DFT results

crystal & symmetry & case & theory & remark & result \\
\hline
H solute atom in the [001]-tilt Σ5 (310) symmetric grain boundary of bcc W & - & one segregated atom for every 0.79 nm² of boundary & RPBE & only its sign in r2SCAN was checked against measurements & free-surface minus interface segregation energy per solute atom (Rice-Wang, negative = embrittling), with the most stable site on either fracture surface -0.69 eV \\
dissociation of adsorbed HI into adsorbed H and I on Rh(111) with 9.9 preadsorbed CO per nm² & - & simulation cell of 1.01 nm² in the surface plane & rev-vdW-DF2 & this method missed its lab check on clean surfaces' barriers; the layer rearranges into a higher form than its reference, and a lower one may exist & E_a from the adsorbed reactant 0.59 eV \\
Ta & Im-3m & diffusion of the Re_Ta-V_Ta complex, path: the lowest for long-range travel & DFT (r2SCAN) & the same calculation in PBEsol missed its lab check & ΔV_m (> 0 if the migration barrier rises under compression) 1.0 Å3; dE_m/dε for in-plane biaxial strain, (110) plane (ε > 0 in tension, min. over orientations) -13 meV/%; strain derivative of the migration barrier for biaxial strain in the (110) plane (tensile positive), maximum over orientations -12 meV/%; slope of the hopping barrier versus tensile strain for uniaxial loading along [100] -3 meV/% \\
RuAl(110) + 4.0 O/nm² (adsorbed on the bare surface) & - & lateral cell area of 1.00 nm² & r²SCAN+rVV10 & a rebuilt layer, which a real surface needn't reach; r2SCAN+rVV10's magnetism here may be an artefact & N_broken (back bonds, per cell) 32 \\